Calculated properties

We ran GGA-PBEsol on a (11-20)-oriented surface of hexagonal NiFe (space group P-6m2) (6.2 Å thick layer) and found that its density of states within about 0.2 eV of the Fermi level is 1.052 states/eV per atom, its spin polarisation near the Fermi level is -68.51 % and its largest spin moment on one atom is 2.956 μB.

We ran GGA-PBEsol on CoCu2S4 (space group Imma) and found that its volume is 15.3 Å³/atom.